surface reaction between Zn(C₂H₅)* and RuF₅* giving Zn(C₂H₅)F* and RuF₄* on ruthenium (0001)
functional: optB88-vdW//rev-vdW-DF2
remark: this method puts whole depositions too far uphill
reaction energy (each species adsorbed separately): -0.39 eV

BCl3 adsorbed on fluorinated rutile SnO2(110), with 4.7 terminal F and 4.7 bridging F per nm², coverage 0.78 per nm², reacted: split into BFCl2 (with F from the surface, unbound) and Cl (on Sn), 1 B-Cl bond opened
functional: RPBE-D3//r2SCAN+rVV10
remark: not checked against measurements; depends on the slab's thickness; other products may be lower
reactive adsorption energy from the gas (negative if exothermic): -1.06 eV

dissociative electron ionisation of an isolated AsF molecule (products: As, F⁺, 2 e⁻)
functional: PBE0-D3(BJ)//ωB97X-D3(BJ)
remark: not checked against measurements
thermochemical threshold energy at 0 K: 21.59 eV

anatase TiO2 with 1 Mg for Ti and 1 O vacancy in 12 formula units, lowest arrangement found, stress-free, space group P1
functional: DD-PBE0 on r2SCAN+rVV10 geometries
remark: not checked against measurements
calculated band gap: 4.15 eV

amorphous In-Ga-Zn oxide (In:Ga:Zn = 10:1:1), 105 O atoms, defect-free, quenched sample 1
functional: r²SCAN
remark: not checked against measurements; a learned potential made the glass
standard deviation over atoms of the initial-state O 1s shift: 0.30 eV
lowest initial-state O 1s binding-energy shift (relative to their mean): -0.72 eV
highest initial-state O 1s binding-energy shift (relative to their mean): 0.81 eV

ZnSe (zinc selenide) [F4̄3m], intrinsic-type stacking fault on the (111) plane, in-plane biaxial strain of +2% (positive = tensile)
functional: LDA on r2SCAN geometries
remark: not checked against measurements
fault energy: 29.9 mJ/m²

InF3(01-12), reaction In* + 3 F* + CO(g) → In vacancy + InF3(CO)(g) at a top In atom (originally bonded to 6 F), 1.17 nm² cell
functional: ωB97M-V//r2SCAN+rVV10
remark: not checked against measurements
overall reaction energy per atom removed: 4.40 eV

m-hafnia, hydrogen-strontium pair (Hᵢ–Sr_Hf), spin magnetic moments of 1 and 0 μB in charge states -2 and -3, respectively
functional: r²SCAN
remark: one charge is never the lowest (negative U); the pair isn't bound at some charges; one vibration describes it poorly; the host also self-traps holes; from an extrapolated curve; such barriers missed their lab check, and real ones can be far lower
classical capture barrier from the configuration-coordinate curves (hole capture at charge -3): 0.17 eV

TiCl2 adsorbed on Si/Ti-terminated C54-TiSi2(131) (axes a < b < c)
functional: rev-vdW-DF2
remark: this method missed its lab check
formation energy (against Ti(s), HCl(g) and H2(g)): -5.23 eV

a-SiO₂ with a Si-CH₃ coverage of 4.1 nm⁻², reaction HfCl4 → HfCl3* + Cl*, cell footprint 1.45 nm², gas pressure set to 10 Pa
functional: transition-state theory on rev-vdW-DF2//r2SCAN+rVV10
remark: this method missed its lab check on sticking probabilities; an unconfirmed saddle; may include the release of crowding strain; one patch of a glass that a learned potential made; the slab may have a lower form; with estimated vibrations
log10 of the rate constant of the reaction from the adsorbed state in s⁻¹ (250 °C): -4.3

unsupported 2-cation-layer (111) slab cleaved from ferroelectric o-ZrO₂ (Pca21), polar axis ∥ c, H₂O adsorbed on both sides (4 per side per 46 Å² cell), the positive side losing 1 H⁺ per cell to the negative side
functional: one-shot HSE06 on r2SCAN+rVV10 orbitals and geometries
remark: not checked against measurements
surface energy (mean of both faces, relative to the crystal and free H2O at 0 K): -0.19 J/m²
energy relative to the bulk monoclinic (P21/c) phase and free H2O at 0 K: -73.1 meV per cation
energy of the crystal that it was cut from relative to the bulk monoclinic (P21/c) phase: 62.4 meV per cation
energy change from the bare film (per cell, taking up H2O, negative if favorable): -7.549 eV

bare Cu(111) versus methylated amorphous SiO2 (a model of SiOCH), with 2.8 Si-CH3 and 1.4 OH per nm², initial uptake of RuO4 after the inhibitor methanethiol (100 Pa; a layer with a one-molecule gap in each cell wherever it stays), precursor at 10 Pa
functional: transition-state theory on r2SCAN+rVV10 (no better than guessing on published processes)
remark: this method missed its lab check on sticking probabilities; first steps on ideal surfaces, not a film's selectivity; one patch of a glass that a learned potential made; the slab may have a lower form; this approach missed its lab check on selectivity
log10 of the uptake rate on Cu(111) over that on SiOCH (150 °C): 13.2

(NH₂ + H)/Si(100)-(2×1) with one pair on every dimer and all pairs oriented alike along the row, band of the Si-H stretch of SiH bonded to three Si (2 modes per cell) at the reacting site after the step N-H* + MoO2Cl2 → N-MoO2Cl* + HCl, A_cell = 1.2 nm²
functional: r2SCAN+rVV10
remark: the product may have lower forms
harmonic wavenumber (intensity-weighted mean): 2160 cm-1
anharmonic wavenumber (Morse estimate): 2081 cm-1
harmonic wavenumber with D in place of H: 1554 cm-1

adlayer of HfCp on Hf/N-terminated HfN(100), lateral cell area: 1.03 nm²
functional: rev-vdW-DF2
remark: not checked against measurements; lies above a mixture of thinner and denser layers in rev-vdW-DF2
mean formation energy per adsorbate (1.9 per nm², against Hf(s), CH4(g) and H2(g)): 4.64 eV
mean formation energy per adsorbate (2.9 per nm², against Hf(s), CH4(g) and H2(g)): 4.31 eV

surface monovacancy on fcc Al(331), without surface reconstruction
functional: RPBE + transition-state theory with r2SCAN vibrations
remark: the same calculation in r2SCAN missed its lab check on pure metals' adatoms
log10 of the defect's own diffusion coefficient in cm²/s at 300 °C (along [-110]): -7.0

gaseous Mo(iPrCp)2H, name: hydridobis(isopropylcyclopentadienyl)molybdenum
functional: ωB97M-V without VV10//ωB97X-D3(BJ)
remark: not checked against measurements
mean static electronic polarizability: 31.4 Å³